| formula | system | functional | remark | lower limit of log10 of the uptake rate on W(110) over that on fluorinated Si3N4 (250 °C) | lower limit of log10 of the uptake rate on W(110) over that on fluorinated Si3N4 (350 °C) | upper limit of log10 of the uptake rate on W(110) over that on fluorinated Si3N4 (250 °C) | upper limit of log10 of the uptake rate on W(110) over that on fluorinated Si3N4 (350 °C) |
|---|---|---|---|---|---|---|---|
| bare W(110) versus amorphous Si3N4 with 4.3 F and 4.3 NH per nm² | initial uptake of tetrakis(dimethylamido)hafnium after the inhibitor (dimethylamino)trimethylsilane (100 Pa; a full layer wherever it stays), precursor supplied at 10 Pa | transition-state theory on optB88-vdW//r2SCAN+rVV10 (no better than guessing on published processes) | r2SCAN+rVV10 missed its lab check on sticking probabilities; first steps on ideal surfaces, not a film's selectivity; one patch of a glass that a learned potential made; the limits are for a further step that takes 1 s or no time; the slab has a lower form; this approach missed its lab check on selectivity; uptake on W(110) may be too high | -10.8 | -9.7 | -9.0 | -7.7 |